First-principles data

Y2Sc3InN6 (space group Pm), neutral nitrogen vacancy (site 6 of 6), pure-element reservoirs, 36-atom supercell by DFT-LDA (remark: doubtful: it includes the strain energy of another functional's geometry) => formation energy 3.65 eV
ordered In0.5Ga0.5P (space group P3m1), neutral indium vacancy, pure-element reservoirs, 36-atom supercell by DFT (r2SCAN) (remark: doubtful: it includes the strain energy of another functional's geometry) => formation energy 4.03 eV
Bi2Sb2SeTe5, neutral tellurium vacancy (next to 2 Bi and 1 Sb) in a sheet, pure-element reservoirs, 20-atom supercell by r2SCAN+rVV10 (remark: doubtful: it includes the strain energy of another functional's geometry) => formation energy 1.41 eV
NbV3O8 (space group Cmmm), neutral vanadium vacancy (site 2 of 2), pure-element reservoirs, 24-atom supercell by DFT (PBEsol) => formation energy 4.60 eV
ordered Zr0.25Hf0.75O2 (space group Pmmm), neutral oxygen vacancy (site 4 of 4), pure-element reservoirs, 24-atom supercell by DFT (PBEsol) (remark: doubtful) => formation energy 7.08 eV
CoNiSi4 (space group P4/mmm), neutral cobalt-on-nickel antisite defect, pure-element reservoirs, 24-atom supercell by DFT-LDA (remark: doubtful: it includes the strain energy of another functional's geometry) => formation energy -0.28 eV
Ba2PbTiO6 (space group Fm-3m), neutral oxygen vacancy, pure-element reservoirs, 30-atom supercell by DFT (r2SCAN) (remark: doubtful: it includes the strain energy of another functional's geometry) => formation energy 2.66 eV
TiNbRu2 (space group P4/mmm), neutral ruthenium vacancy, pure-element reservoirs, 32-atom supercell by DFT (PBEsol) => formation energy 1.35 eV